{"compound": "monoclinic Ag1 Au1 Ba2 O4", "space_group": "#12", "method": "r2SCAN meta-GGA", "remark": "doubtful: the cell and its end members may not have kept one structure", "enthalpy of mixing ΔH_mix from the C2/m end members BaAuO2 and BaAgO2 [meV/atom]": 52.29}